Calculated properties

GGA-PBEsol gives diffusion of the pair of substitutional As and a vacancy on Si sites along the (110) twin boundary in MnP-type NiSi (remark: not checked against measurements) a segregation energy from the same defect in bulk NiSi (negative if bound) of -0.79 eV.